Formula	Symmetry	lab value	Method	Result
PbCu(AsO4)(OH)	Pnma	-	DFT-r2SCAN	total magnetic moment per atom 0.11 μB per atom
LiV2Br6	P312	-	r2SCAN+U	formation enthalpy -1.18 eV/atom
B1 KCl	-	band gap 8.5 eV (rock-salt, approximate)	r2SCAN0	computed bandgap energy 7.57 eV
Pb$_3$SrF$_8$	No. 166	-	PBE0	total magnetic moment per atom 0.00 μB per atom